DFT results

Formula  System  Theory  Remark  Reaction energy per added molecule (on going from 3.63 to 4.15 per nm², negative if favourable) [eV]  Reaction energy per added molecule (on going from 4.15 to 4.84 per nm², negative if favourable) [eV]
(111) face of bare aluminum  ordered monolayer of the phosphonic acid C18H39O3P (R-PO(OH)2 → RPO3H* + ½ H2, R = octadecyl)  r²SCAN+rVV10 on rev-vdW-DF2 geometries  not checked against measurements; a thicker slab binds a little more weakly; a small difference, which magnifies errors  -3.5  -4.1